GGA-PBE run on Pd2Ni3 (I4/mmm), (110) surface, 3.8 Å film finished: magnetic moment per atom = 0.56 μB per atom
GGA-PBEsol run on Nb2CrMnP2 (Pmn21, No. 31) finished: magnetic moment per atom = 0.47 μB per atom
GGA-PBEsol run on MnPtSb (F-43m, No. 216), (110)-oriented surface, 8.8 Å film finished: magnetic moment per atom = 1.37 μB per atom
WC run on alpha-elemental iron, (111)-oriented surface, 8.9 Å film finished: magnetic moment per atom = 2.22 μB per atom
r2SCAN+rVV10 run on Y4TiNi3O12 (P-1, No. 2) finished: magnetic moment per atom = 0.20 μB per atom
GGA-PBE run on Fe4CoNi2 (R-3m, No. 166), (0001)-oriented surface, 17.2 Å film finished: magnetic moment per atom = 2.01 μB per atom
PBE+U run on CoNiBr4 (C2/m, No. 12) finished: magnetic moment per atom = 0.83 μB per atom
HSE06 run on IrWO5 (Pm, No. 6) finished: magnetic moment per atom = 0.16 μB per atom
GGA-PBEsol run on NiFe (R-3m, No. 166), (11-20)-oriented surface, 4.9 Å film finished: magnetic moment per atom = 1.73 μB per atom
r²SCAN run on GdTh2Fe9 (R3m, No. 160) finished: magnetic moment per atom = 2.15 μB per atom
WC run on MnPdSi (P-62m, No. 189) finished: magnetic moment per atom = 1.01 μB per atom
GGA-PBEsol run on Ce2BiO2 (I4/mmm), (101) surface, 7.6 Å film finished: magnetic moment per atom = 0.23 μB per atom
LDA run on CoPt (R-3m, No. 166), (11-20)-oriented surface, 5.3 Å film finished: magnetic moment per atom = 1.13 μB per atom
WC run on FeCoB2 (Pmn21, No. 31), (100)-oriented surface, 6.0 Å film finished: magnetic moment per atom = 0.32 μB per atom
PW91 run on CoCu (P-6m2, No. 187), (11-20)-oriented surface, 6.1 Å film finished: magnetic moment per atom = 0.86 μB per atom
GGA-PBE run on Na4IrO4 (I4/m, No. 87), (001)-oriented surface, 4.8 Å film (remark: doubtful) finished: magnetic moment per atom = 0.33 μB per atom